With DFT-LDA, we obtain for the point defect Li$_\text{Au}$ in A15 Nb$_{3}$Au (site fraction 1/8) a density of states within about 0.4 eV of the Fermi level of 1.133 states/eV per atom.

Calculations on the (11-20) surface of MgHgSeTe (R3m) (6.7 Å film) with SevenNet-l3i5 (machine-learned potential) yield a surface energy of 0.2 J/m².

Calculations on AlGaO$_{3}$ (R$\bar{3}$, No. 148) with DFT (PBEsol) yield a static permittivity of 12.

Calculations on an Al$_{2}$PSb(11$\bar{2}$0) slab (P3m1, No. 156) (film 12.3 angstroms in thickness) with RPBE+D3 yield a calculated band gap of 0.9 eV.

With DFT (r2SCAN), we obtain for a sheet of Pd5AlI2 (I4/mmm) (2 layers) a density of states within about 0.2 eV of the Fermi level of 0.394 states/eV per atom.

Calculations on CaAg$_{2}$P$_{2}$ (I4/mmm, No. 139) with SevenNet-l3i5 (machine-learned potential) (remark: without LO-TO splitting) yield a top optical phonon of 367 cm⁻¹.

Calculations on the point defect V$_\text{O}^{0}$ in InGaO$_{3}$ (R$\bar{3}$, No. 148) (40-atom simulation cell, with respect to the elemental phases) with SevenNet-l3i5 (machine-learned potential) yield a defect formation energy of 3.9 eV.

Calculations on WMoAl$_{10}$ (P312, No. 149) with DFT (PBE) yield a lattice constant a of 4.916 Å and a lattice constant c of 8.886 Å.

With hybrid DFT (HSE06), we obtain for a nanosheet of GeSb$_{2}$Se$_{2}$Te$_{2}$ (R3m, No. 160) (thickness of 2 layers) (remark: doubtful: the step to a band edge, which was taken from another method's bands, may not hold here) an ionization potential of 5.3 eV.

Calculations on an antifluorite diberyllium boride(311) slab (film 11.0 angstroms in thickness) with DFT (PBE) yield a mean distance to the nearest neighbour of 1.916 Å, a distance between the film's outermost nuclei of 9.896 Å and a shortest distance between two atoms of 1.786 Å.

Calculations on the point defect C$_\text{N}$ (site 1 of 2) in β-silicon nitride (doped with 3.12% carbon) with DFT (PBEsol) yield a net spin moment of the cell of 1 μB and a largest spin moment on one atom of 0.347 μB.

Calculations on Bi2Sb2Se3Te3 (Cm) with PBE+D3(BJ) yield an energy of formation of -0.2 eV per atom.

Calculations on HgZnSnSe$_{3}$S (P1, No. 1) with DFT (PBEsol) yield a density of 5.957 g/cm³, a mean distance to the nearest neighbour of 2.429 Å, a lattice constant a of 5.739 Å, a lattice constant b of 5.766 Å, a lattice constant c of 6.824 Å and a mean distance from S to its 3 nearest neighbours of 2.442 Å.

Calculations on a thin film exposing the (111) face of rhodium (thickness ≈ 11 Å, Au substituted for the outermost Rh) with DFT-LDA yield a calculated band gap of 0.0 eV.

With DFT (PBEsol), we obtain for Sn substituting for In in a sheet of InTe (1 in 18) a work function of 4.2 eV.

With DFT (PBEsol), we obtain for a thin film exposing the (001) face of CoPt (~9 Å slab cut parallel to {10-10} of the hexagonal parent structure, with Si occupying the outermost Pt sites) (remark: doubtful) a density of states within about 0.2 eV of the Fermi level of 1.154 states/eV per atom.